DFT results

Compound & Space group & Theory & ΔH_mix relative to Ta₂O₅ (Pbam) and Nb₂O₅ (Pbam) [meV per atom] \\
\hline
NbTa₃O₁₀ & Pm & SevenNet-0 (machine-learned potential) & 1.106 \\
Nb₃TaO₁₀ & Pm & DFT-PBE & 0.758 \\